## orthorhombic AuRhTa$_{12}$Sb$_{2}$ (Pmm2)
AM05 results
remark: doubtful: it includes the strain energy of another functional's geometry
energy of mixing from Ta6RhSb and Ta6AuSb in the P-4m2 structure: -1.718 meV/atom